Simulation summary

Q: What does r2SCAN give for an O atom (bonded to 2 In and 1 Ga; to 3 In and 1 Ga without the defect; 2.82 Å from the defect) at an O vacancy holding one H (charge +1; as H on metal; the missing O was bonded to 1 In and 2 Ga; nearest metals Ga at 1.8 Å, Ga at 2.2 Å, In at 2.3 Å, In at 3.2 Å and Ga at 3.2 Å) in amorphous indium gallium oxide with an atomic In:Ga ratio of 3:1 (remark: such values missed their lab check; a learned potential made the glass)?
A: The quadrupole coupling C_Q of ¹⁷O is -3.33 MHz and the field-gradient asymmetry η is 0.39.

Task: estimate the r2SCAN+rVV10 result for the reaction Al(acac)* + 2 F* → AlF2(acac)(g) at the added Al atom (originally bonded to 5 F) on α-AlF3(01-12) with one extra AlF3 formula unit (lateral cell area of 1.92 nm²) (remark: not checked against measurements; a state may be metastable).
Answer: desorption energy of the etch product 3.11 eV

Task: estimate the harmonic transition-state theory on optB88-vdW//rev-vdW-DF2 result for CH2NC(ads) → CH2(ads) + CN(ads) on ε-TaN(10-11) (N termination) (remark: the same calculation in rev-vdW-DF2 missed its lab check on barriers).
Answer: log10 of the forward rate constant in s⁻¹ (200 °C) 4.3, log10 of the forward rate constant in s⁻¹ (300 °C) 5.9, log10 of the forward rate constant in s⁻¹ (400 °C) 7.1 and log10 of the backward rate constant in s⁻¹ (300 °C, per site at unit coverages) -2.9

Q: What does rev-vdW-DF2 give for Pt7Zn12 (Pbam)?
A: The highest phonon frequency, without LO-TO splitting is 241 cm-1, the zero-point energy is 0.024 eV/atom and the vibrational entropy at 298 K per mole of formula units is 759.4 J/(mol K).

Q: What does optB88-vdW//rev-vdW-DF2 give for the reaction Al(C2H5)3* → Al(C2H5)2* + C2H5* on Al-terminated θ-CuAl2(001) precovered with 2.2 dmap per nm² (1.83 nm² cell, dmap: 1-dimethylamino-2-propoxide) (remark: the same calculation in rev-vdW-DF2 missed its lab check on clean surfaces' barriers; the layer rearranges into a higher form than its reference, and a lower one may exist; it binds differently on the clean surface; the clean surface's cell may differ in width)?
A: The energy of the transition state less that on the clean surface, both relative to the gas is 0.70 eV.

Q: What does r2SCAN+rVV10//rev-vdW-DF2 give for the adsorbate cyclo[CH2CH2CH2CH2CH2] on a TiN(100) slab with N and Ti both in the terminating layer (remark: the same calculation in rev-vdW-DF2 missed its lab check)?
A: The adsorption energy (negative if bound) is -0.55 eV and the formation energy (against CH4(g) and H2(g)) is 3.38 eV.

Task: estimate the PBEsol result for cation-anion co-doped bulk Al0.67Sc0.33N in the graphite-like hexagonal phase (sheets held planar, Ti replacing 4.17% of cations and C replacing 4.17% of anions) (σ = 0, single SQS configuration, Al30Sc16Ti2C2N46) (remark: not checked against measurements).
Answer: lattice constant a 3.443 Å and lattice constant c 4.288 Å

Q: What does scalar-relativistic r2SCAN give for the Te + Xe system (two neutral atoms in free space) (zero of energy at infinitely separated atoms, lowest electronic state obtained) (remark: not checked against measurements)?
A: The interaction energy (2.4 Å apart) is 1.870 eV, the interaction energy (2.6 Å apart) is 1.076 eV, the interaction energy (2.8 Å apart) is 0.862 eV, the interaction energy (3 Å apart) is 0.454 eV, the interaction energy (3.25 Å apart) is 0.165 eV and the interaction energy (3.5 Å apart) is 0.042 eV.

Task: estimate the r2SCAN result for an O vacancy with added 2 H near the interface of HfO2 on Si(001) (0.3 Å into the amorphous HfO2 from interface 1, the upper (001) face of Si against HfO2) (remark: one site in one model; the defect moves or rebonds away from this site; a nearby site is lower; not checked against measurements).
Answer: passivation reaction energy (negative if exothermic) exchanging atoms with H2 molecules (Fermi level at mid-gap of Si) -0.56 eV

Q: What does HSE06 on r2SCAN geometries give for a Ga atom (bonded to 5 O; 2.99 Å from the defect) at interstitial H (charge -1; as H on metal; nearest metals Ga at 1.6 Å, In at 2.2 Å, Ga at 3.0 Å, Zn at 3.0 Å and Ga at 3.3 Å) in non-crystalline In–Ga–Zn oxide with [In]:[Ga]:[Zn] = 2:3:1 (remark: such values missed their lab check; a learned potential made the glass; usually not the lowest form at this charge; includes a lasting rearrangement of the glass)?
A: The quadrupole coupling C_Q of ⁷¹Ga is 11.9 MHz.

Task: estimate the r2SCAN+rVV10 result for the reaction 1/2 Br2(g) → Br(surface) on Mo(110) surface carrying 4.8 adsorbed bromine atoms per nm², with no termination before adsorption (lateral cell area of 0.84 nm²) (remark: this method missed its lab check).
Answer: mean reaction energy (from zero up to this coverage) -3.07 eV and mean reaction energy (from 3.6 per nm² up to this coverage) -3.01 eV

Q: What does HSE06 give for oxygen vacancy near the a-Al2O3/a-InGa3Zn2O8 interface (mixed Ga/Zn coordination (3 Ga, 1 Zn), 2.8 Å inside a-InGa3Zn2O8 from interface 2) (remark: one site in one model; a metastable level; the glass itself may hold the carrier; this method missed its lab check; includes rebonding)?
A: The vertical level above valence band of amorphous InGa3Zn2O8 (charge 0 to +1) is 0.65 eV, the relaxation energy after the vertical transition (charge 0 to +1) is 1.76 eV and the mass-weighted displacement ΔQ between the charge states (+1/0) is 14.0 amu^½ Å.

Task: estimate the HSE06 result for HfO2 in the tetragonal P42/nmc structure with Y replacing 12.5% of the cations and F replacing 6.25% of the anions (σ = 0, single SQS configuration, Hf28Y4O60F4) (remark: not checked against measurements; the tetragonal cell is distorted, and is tetragonal only on average).
Answer: mean optical permittivity 4.22

Task: estimate the LAK on r2SCAN geometries result for a Ga atom (bonded to 4 O; 3.04 Å from the defect) at an O vacancy (charge +2; the missing O was bonded to 3 Ga; nearest metals Ga at 2.3 Å, Ga at 2.4 Å, Ga at 2.7 Å, Ga at 3.0 Å and Ga at 3.3 Å) in Ga2O3 in the amorphous phase (remark: such values missed their lab check; a learned potential made the glass).
Answer: quadrupole coupling C_Q of ⁷¹Ga 29.1 MHz

Q: What does ωB97X-D3(BJ) give for gaseous RhH(PF3)3 (name: hydridotris(trifluorophosphine)rhodium)?
A: The largest P-Rh-P angle is 156 degrees.

Q: What does ωB97M-V//ωB97X-D3(BJ) give for gaseous ZrMeF⁺ (cation of: fluoro(methyl)zirconium)?
A: The ground-state spin multiplicity is 2.

Q: What does HSE06 give for an aluminum–fluorine defect pair (Al_{Ti}–F_{O}) in anatase TiO2 (I4_1/amd) (lowest-energy configuration for each charge state) (remark: not checked against measurements)?
A: The change in formation energy at a hydrostatic volume change of -1.5% (charge 0) is -46 meV, the change in formation energy at a hydrostatic volume change of +1.5% (charge 0) is 38 meV, the change in formation energy at -2% biaxial strain in the (001) plane (charge 0) is -58 meV, the change in formation energy at +2% biaxial strain in the (001) plane (charge 0) is 1 meV, the change in formation energy at -1% strain under uniaxial stress along [100] in the most favourable orientation (charge 0) is -14 meV and the change in formation energy at +1% strain under uniaxial stress along [100] in the most favourable orientation (charge 0) is 1 meV.

Q: What does LAK on r2SCAN geometries give for an H atom (of a hydroxyl; nearest O at 0.976 and 1.97 Å; its O has Ga at 1.90 Å (which has 4 O), In at 2.21 Å (6 O)) at interstitial H (charge +1; as a hydroxyl; nearest metals Ga at 2.4 Å, Ga at 2.7 Å, In at 2.8 Å, Ga at 3.1 Å and Ga at 3.4 Å) in amorphous In-Ga-Zn oxide (In:Ga:Zn = 3:2:1) (remark: such values missed their lab check, which had only other elements; a learned potential made the glass)?
A: The quadrupole coupling C_Q of ²H is 0.261 MHz and the field-gradient asymmetry η is 0.10.

Q: What does r2SCAN+rVV10 give for the etch step (*O)2SiF2 + H(g) → (*O)SiHF2 + *O• (H• breaking the Si-O back bond, from the Si side) on amorphous SiO2 with an areal fluorine density of 4.1 atoms/nm² (Si–F = 1.56/1.58 Å and Si–O = 1.60/1.61 Å for one Si of the site before scission of its 1.60 Å bond, 1.45 nm² supercell) (remark: one edge is a state of the slab's back; one patch of a glass that a learned potential made; one site of one small amorphous model; the surface is metastable, as it has a lower form)?
A: The highest occupied level of the slab (before the step, relative to vacuum) is -8.84 eV and the lowest unoccupied level of the slab (before the step, relative to vacuum) is -2.35 eV.

Task: estimate the B3LYP-D4/C-PCM result for the second intermediate in the aqueous cleavage of the Si-Si bond of Si(GeH3)2(OH)-SiH3 (a cluster model of SiGe) by OH⁻ (3 further explicit waters, etchant at 1 mol/L, associative path; at this point: with the bond broken and a new group on the center).
Answer: Si-Si distance (bond to the leaving group) 4.078 Å

Task: estimate the PBE0-D3(BJ) result for the gas-phase reaction In(NiPr2)3 → In(NHiPr)(NiPr2)2 + propene.
Answer: magnitude of the transition state's imaginary frequency 1157 cm-1, C-H distance in the transition state (breaking bond) 1.642 Å, N-C distance in the transition state (breaking bond) 1.562 Å and N-H distance in the transition state (forming bond) 1.161 Å

Task: estimate the LDA result for lanthanum-doped wurtzite GaN (8.33% of cation sites) ((0001) film, +1% epitaxial strain, one Ga44La4N48 SQS supercell) (remark: the same calculation in r2SCAN+rVV10 missed its lab check).
Answer: optical permittivity perpendicular to c 6.26 and optical permittivity along c 6.32

Task: estimate the B2GP-PLYP-D3(BJ)//ωB97X-D3(BJ) result for the gas-phase dissociative electron attachment e⁻ + ZrCl2(NEt2) → ZrCl(NEt2) + Cl⁻ (remark: not checked against measurements; a ground state's spin is unsure).
Answer: thermochemical threshold energy at 0 K 1.95 eV

Task: estimate the rev-vdW-DF2 result for a layer of OH adsorbed on the silicon-terminated (021) face of ZrSi2 (indexed with c < a < b) (simulation cell of 0.92 nm² in the surface plane) (remark: the surface itself rearranges).
Answer: work function (8.7 per nm²) 3.55 eV and mean Bader charge per adsorbate (8.7 per nm²) -0.82 e

Q: What does PBE0-D3(BJ)//ωB97X-D3(BJ) give for the gas-phase dissociative electron attachment e⁻ + ZnMe(CH2tBu) → Zn(CH2tBu)⁻ + CH3 (remark: not checked against measurements)?
A: The thermochemical threshold energy at 0 K is 2.22 eV.

Q: What does r2SCAN + Boltzmann transport with a constant mean free path give for pyrite-type NiP2 (DFT-r2SCAN optimised crystal structure) (remark: this method missed its lab check; its Fermi surface is small, so slight doping could change this greatly; it has a gap, or nearly one, in some functional, so may be no metal)?
A: The ordinary weak-field Hall coefficient at 295 K (negative if electron-like) is 236 ×10⁻¹⁰ m³/C.

Task: estimate the CCSD(T)//ωB97X-D3(BJ) result for the gas-phase dissociative electron attachment e⁻ + Hf(NEt2) → Hf + NEt2⁻ (remark: not checked against measurements; an atom's spin-orbit lowering may be too small).
Answer: thermochemical threshold energy at 0 K 3.26 eV

Task: estimate the LAK on r2SCAN geometries result for an O atom (bonded to 1 Ga and 2 Zn at 1.80 to 1.92 Å) in a-InGaZnO4 obtained at a quenching rate of 3 K ps⁻¹ (pristine, quenched model 2) (remark: such values missed their lab check; a learned potential made the glass).
Answer: quadrupole coupling C_Q of ¹⁷O 3.61 MHz

Task: estimate the LDA on r2SCAN+rVV10 geometries result for a proton bound to oxygen at the 180-degree domain wall on (010) in polar orthorhombic (Pca21) Hf0.5Zr0.5O2 (X2^- mode keeps its sign across the DW, polar layers unshifted, [001] layered cation ordering, q = +1, O_3c site at (0.25, 0.75, 0.25) in the nonpolar reference cell, 1 defect/53 Å² of DW, DW motion by O shifts inside the cation tetrahedra) (remark: not checked against measurements).
Answer: barrier for the same area of wall without the defect 0.080 eV

Q: What does r2SCAN give for a Si dangling bond (backed by two Si and one Ge) with added F near the interface of SiO2 on Si0.75Ge0.25(110) strained to Si (0.9 Å into the Si0.75Ge0.25 from interface 2) (remark: one site in one model; the site was built around H, so may be tight; a lower structure may be missing; not checked against measurements)?
A: The passivation reaction energy (negative if exothermic) exchanging atoms with F2 molecules (Fermi level at mid-gap of Si0.75Ge0.25) is -4.65 eV and the passivation reaction energy (negative if exothermic) from HF, releasing 1/2 H2 (Fermi level at mid-gap of Si0.75Ge0.25) is -1.83 eV.

Task: estimate the optB88-vdW//rev-vdW-DF2 result for bond scission in Mo(NH3)F4* to give MoF4* and NH3* on a β-Mo2N(001) slab terminated by Mo and N atoms (remark: this method puts whole depositions too far uphill; the program warned about an electronic state).
Answer: reaction energy (each species adsorbed separately) -0.07 eV

Task: estimate the LAK + Boltzmann transport with a constant relaxation time result for CaPb (P4/mmm) (DFT-r2SCAN optimised crystal structure) (remark: the same calculation in r2SCAN missed its lab check on Hall coefficients for a constant mean free path; the lattice has imaginary phonons at 295 K in one or more functionals; the mean Hall coefficient's sign depends on the scattering that is assumed; so anisotropic that a polycrystal's value can lie far from the mean).
Answer: ordinary weak-field Hall coefficient at 295 K (negative if electron-like) (field along a) 0.184 ×10⁻¹⁰ m³/C, ordinary weak-field Hall coefficient at 295 K (negative if electron-like) (field along c) -0.577 ×10⁻¹⁰ m³/C and ordinary weak-field Hall coefficient at 295 K (negative if electron-like) (averaged over directions) -0.070 ×10⁻¹⁰ m³/C